Simulation summary

When MoO2Cl2 adsorbed on a full inhibitor layer of butylphosphonic acid (bound by BuPO3H2 + OH* → PC4H10O3* + H2O; 3.3 per nm²), less one molecule per cell, on amorphous HfO₂ surface bearing 6.7 OH groups per nm² (A = 1.19 nm² per cell) is calculated with transition-state theory on HSE06-D3(BJ)//r²SCAN+rVV10 (remark: not checked against measurements; one patch of a glass that a learned potential made; with estimated vibrations), the Arrhenius activation energy for molecular desorption (400 °C) is 1.20 eV, the log10 of the molecular desorption rate constant in s⁻¹ at 250 °C is 6.6, the log10 of the molecular desorption rate constant in s⁻¹ at 400 °C is 9.2 and the log10 of the molecular desorption rate constant in s⁻¹ at 550 °C is 10.8.